Calculated properties

Crystal, Symmetry, Functional, Result
Ta2VN3, "P-62m, No. 189", r²SCAN, density 11.63 g/cm³; cohesive energy 7.11 eV/atom; states at Fermi level 0.182 per eV per atom
Mn2Ta3S6, C2221, r2SCAN+rVV10, density 7.65 g/cm³; energy above competing phases 50 meV/atom; cohesive energy 5.73 eV/atom; states at Fermi level 0.09 per eV per atom
Ba5Ta4O14, "C2/m, No. 12", r²SCAN, density 7.81 g/cm³; energy above competing phases 74 meV/atom; cohesive energy 6.72 eV/atom
Mg2NiRhAs2, "Pmn21, No. 31", r²SCAN, density 6.35 g/cm³; energy above competing phases 69 meV/atom; cohesive energy 3.76 eV/atom; states at Fermi level 0.34 per eV per atom
LaGdUO6, "P21/m, No. 11", r²SCAN, density 8.42 g/cm³; energy above competing phases 9 meV/atom; cohesive energy 7.05 eV/atom
MgB36N36, "P-3m1, No. 164", r2SCAN+rVV10, density 1.88 g/cm³; energy above competing phases 35 meV/atom; cohesive energy 6.85 eV/atom
Ti2Fe3Sn, "P-3m1, No. 164", r²SCAN, density 7.31 g/cm³; cohesive energy 4.60 eV/atom; states at Fermi level 0.638 per eV per atom
CsY4Bi3Te2, R-3m, r2SCAN+rVV10, density 6.66 g/cm³; energy above competing phases 6 meV/atom; cohesive energy 4.43 eV/atom; states at Fermi level 0.08 per eV per atom